DFT results

r²SCAN+rVV10 run on Mo2VSe2Te4 in P3m1 finished: energy of formation = -0.5 eV per atom
SevenNet-0 (machine-learned potential) run on ordered Zn0.25Cd0.75S0.875Se0.125 in P3m1 finished: energy of formation = -0.7 eV per atom
DFT-PBEsol run on InGa2BP4 in P1 finished: energy of formation = -0.1 eV per atom
rev-vdW-DF2 run on Ti3CrSe8 in P-3m1 finished: energy of formation = -1.0 eV per atom
r²SCAN+rVV10 run on Bi2Sb2Te3 in R-3m finished: energy of formation = -0.1 eV per atom
DFT-r2SCAN run on In4N2PAs in P3m1 finished: energy of formation = 0.0 eV per atom
DFT-r2SCAN run on powellite (calcium molybdate) finished: energy of formation = -2.8 eV per atom [experiment: formation enthalpy -1541.4 kJ/mol (single crystal, 298 K)]
r²SCAN+D3(BJ)-ATM run on C22H32O4 in P-1 finished: energy of formation = -0.2 eV per atom
PET-MAD-S 1.6 (machine-learned potential) run on IrSbS in P21/c finished: energy of formation = -0.6 eV per atom
SOGGA run on FeRh2In in Pm-3m (remark: doubtful: it includes the strain energy of another functional's geometry) finished: energy of formation = -0.2 eV per atom
DFT-r2SCAN run on ordered Hf0.75Zr0.25Fe2 in R3m finished: energy of formation = -0.2 eV per atom
MACE-MPA-0 (machine-learned potential) run on Sc2MnNi2 in Immm (remark: not the ground state) finished: energy of formation = -0.4 eV per atom
DFT-r2SCAN run on Ti2Ni4CdGa in P4/mmm finished: energy of formation = -0.2 eV per atom
r²SCAN-L run on Pb2SnSSe2 in Imm2 (remark: doubtful: it includes the strain energy of another functional's geometry) finished: energy of formation = -0.6 eV per atom
SevenNet-l3i5 (machine-learned potential) run on Co2Fe2Ni3 in Cm finished: energy of formation = -0.1 eV per atom
RPA@r²SCAN run on Ti2Nb3Ni5 in P4/mmm finished: energy of formation = -0.2 eV per atom
PET-OMat-S (machine-learned potential) run on VPd2Ge in I4/mmm (remark: not the ground state) finished: energy of formation = -0.3 eV per atom
MS2 run on BaPtTeS6 in P312 (remark: doubtful: it includes the strain energy of another functional's geometry) finished: energy of formation = -0.5 eV per atom
DFT-PBEsol run on CoAl2SeO8 in Cmmm finished: energy of formation = -1.8 eV per atom
N12 run on In8Al2P8BiSb in Pm (remark: doubtful: it includes the strain energy of another functional's geometry) finished: energy of formation = -0.1 eV per atom
DFT (LDA) run on C10H10AuN2S8 in P-1 (remark: doubtful: it includes the strain energy of another functional's geometry) finished: energy of formation = 0.0 eV per atom
TM run on CuHfN2 in I41/amd (remark: doubtful: it includes the strain energy of another functional's geometry) finished: energy of formation = -0.8 eV per atom
DFT-HSE06 run on SrScAgTe3 in P21/m (remark: doubtful: it includes the strain energy of another functional's geometry) finished: energy of formation = -1.3 eV per atom
OFR2 run on C7H8O2Se in P-1 (remark: doubtful: it includes the strain energy of another functional's geometry) finished: energy of formation = -0.2 eV per atom
PET-OMat-S (machine-learned potential) run on ordered Sn0.8Ge0.2Se in I4 finished: energy of formation = -0.4 eV per atom
MS2 run on SrSiO3 (strontium metasilicate) in Pm-3m finished: energy of formation = -2.8 eV per atom [experiment: SrSiO3 (C2/c): formation enthalpy -390.4 kcal/mol (298 K)]
PET-MAD-S 1.6 (machine-learned potential) run on TcAuF6 in R-3 finished: energy of formation = -1.7 eV per atom
PET-OMat-S (machine-learned potential) run on ordered In0.4Ga0.6As0.8Sb0.2 in R3m finished: energy of formation = -0.2 eV per atom
DFT-PBEsol run on Mo2RhCo in P4/mmm finished: energy of formation = -0.1 eV per atom
mBEEF run on MgHfPtZn in P42/mmc finished: energy of formation = -0.7 eV per atom
DFT-HSE06 run on La2ZnSb4 in P-4m2 (remark: doubtful: it includes the strain energy of another functional's geometry) finished: energy of formation = -0.9 eV per atom
MS0 run on Ti4GaS8 in F-43m finished: energy of formation = -1.3 eV per atom